First-principles data

trigonal Zn4S2SeTe [P3m1]
functional: r2SCAN
hole mass (harmonic mean over directions): 0.317 m_e

K2NaOBr [P4/mmm]
functional: r2SCAN
remark: doubtful
hole mass (harmonic mean over directions): 1.488 m_e